Computed values

Q: What does PBE0@PBE give for a (100) slab of yttrium niobate in P2₁, #4 (15.6 Å film)?
A: The conduction band minimum below the vacuum level is 2.94 eV.